Simulation summary

With LDA, we obtain for HfPb2GeO8 (Imm2, #44) (remark: doubtful: it includes the strain energy of another functional's geometry) a formation energy of -2.03 eV per atom.
Calculations on ZnIr2Sn2 intermetallic (P-3m1, #164) with MS0 yield a formation energy of -0.21 eV per atom.
With r2SCAN, we obtain for Sc3Pt2Zn intermetallic (P4/mmm, #123) a formation energy of -1.05 eV per atom.
With PBEsol, we obtain for barium gold silicide (Ba2AuSi) (R3m, #160) a formation energy of -0.54 eV per atom.
With MACE-MPA-0 (machine-learned potential), we obtain for LiHf2Ti intermetallic (P4/mmm, #123) a formation energy of 0.13 eV per atom.
With r²SCAN+SOC, we obtain for ordered PtIn0.2Al0.8 (P4/mmm, #123) a formation energy of -0.86 eV per atom.
With PET-OMAD-S (machine-learned potential), we obtain for Ba2HfTiRh2As4 (C222) a formation energy of -0.96 eV per atom.
With SCAN+rVV10, we obtain for magnesium cadmium sulfide (MgCd2S3) (Immm, #71) a formation energy of -1.04 eV per atom.
With HSE06, we obtain for ordered HfSi0.5Ge0.5 (Pmn21, #31) a formation energy of -0.79 eV per atom.
Calculations on LuAu2In2 intermetallic (I4/mmm, #139) with PET-OMat-S (machine-learned potential) yield a formation energy of -0.43 eV per atom.
Calculations on TaRuPtCu intermetallic (Pmmm, #47) with AM05 yield a formation energy of -0.37 eV per atom.
Calculations on zircon-type scandium vanadate (I41/amd, #141) with LDA yield a formation energy of -3.23 eV per atom.
Calculations on Ga3B2As4Sb (Imm2, #44) with SCAN (remark: doubtful: it includes the strain energy of another functional's geometry) yield a formation energy of -0.02 eV per atom.
With r2SCAN, we obtain for ZnAl6SnN8 (P-42m) a formation energy of -1.18 eV per atom.
With r2SCAN, we obtain for cesium mercury zirconium sulfide (Cs2Hg3Zr2S8) (P-1, #2) a formation energy of -1.11 eV per atom.
With PET-MAD-S 1.6+D3(BJ) (machine-learned potential), we obtain for cesium potassium iodide (CsK2I3) (P-3m1, #164) a formation energy of -1.94 eV per atom.